Computed values

1. Na2CrF8 [C2/m]: DFT-r2SCAN effective mass of holes at 2° to the c-axis 22 m_e
2. CdZnTe2 [P3m1, #156], Gd at the Cd position, growth conditions most conducive to defect formation: r2SCAN+rVV10 with HSE06 band edges defect formation energy at the valence band maximum (q = +1) 0.42 eV, defect formation energy at the valence band maximum (q = 0) 2.10 eV
3. SrYCuSe2S [Cmcm]: r2SCAN with spin–orbit coupling undoped thermopower S at 600 K with relaxation time inversely proportional to the DOS -862 μV K⁻¹
4. La2AuAl6Ge4 [R-3m, #166], 197Au nuclear gamma resonance (NGR) spectrum: DFT-r2SCAN Au quadrupole splitting 0.63 mm/s, Vzz at the Au nucleus 5.98 ×10²¹ V/m², η of the EFG at Au 0.00
5. Cr5RuRh6 [Immm, #71]: DFT-r2SCAN energy above the convex hull 10 meV per atom
6. Bi4Te3Se3 [Cm], holes: HSE06 with spin–orbit coupling Seebeck coefficient at 300 K and a carrier concentration of 1e+21 cm⁻³ 24 μV K⁻¹
7. double perovskite Ba2MgWO6 [Fm-3m], Mg on W's site, in the growth that favours it most: r2SCAN with HSE06 band edges defect formation energy at the valence band maximum (q = -3) 9.20 eV, defect formation energy at the valence band maximum (q = -4) 11.57 eV
8. Hf2MnIr [P4/mmm]: DFT-r2SCAN Vzz at the Hf nucleus 3.07 ×10²¹ V/m², η of the EFG at Hf 0.05, absolute value of the nuclear quadrupole coupling constant of hafnium 250 MHz, highest-frequency Hf NQR line 53.6 MHz
9. Ba3Hf2O7 [I4/mmm], Al on Hf's site, in the growth that favours it most: r2SCAN with HSE06 band edges (remark: further charges may be stable) defect formation energy at mid-gap 0.03 eV
10. NiPd6Pt2 [C2/m]: DFT-r2SCAN average partial charge on nickel by Bader partitioning 0.44 e, average partial charge on palladium by Bader partitioning -0.02 e, average partial charge on platinum by Bader partitioning -0.15 e
11. Sc5Ir4Au [P4/mmm, #123], 197Au nuclear gamma resonance (NGR) spectrum: DFT-r2SCAN Au quadrupole splitting 0.69 mm/s, Vzz at the Au nucleus 6.50 ×10²¹ V/m², η of the EFG at Au 0.00
12. Sr2LaRuO6 [P21/c]: r2SCAN with spin–orbit coupling orbital magnetic moment of ruthenium with spins along [1 0 0.63] -0.018 μ_B, orbital magnetic moment of ruthenium with spins along [1 0 −0.43] -0.018 μ_B
13. HfIr [P2_1/m, #11]: DFT-r2SCAN absolute value of the nuclear quadrupole coupling constant of iridium 144 MHz, highest-frequency Ir NQR line 76.6 MHz
14. Ba6Sc2Al4O15 [P2/c], Sc on Al's site, site 4g at 0.25 0.25 0.05, in the growth that favours it most: r2SCAN with HSE06 band edges (remark: further charges may be stable) defect formation energy at the valence band maximum (q = 0) 0.48 eV
15. Sr6NiRh [C2/m, #12]: r2SCAN+rVV10 Vzz at the Ni nucleus 0.24 ×10²¹ V/m², η of the EFG at Ni 0.62, absolute value of the nuclear quadrupole coupling constant of nickel 0.955 MHz, highest-frequency Ni NQR line 0.507 MHz, Vzz at the Rh nucleus 0.23 ×10²¹ V/m², η of the EFG at Rh 0.49
16. La6BiS4 [Cmcm, #63]: r2SCAN+rVV10 number of interstitial electrons per formula unit 0.03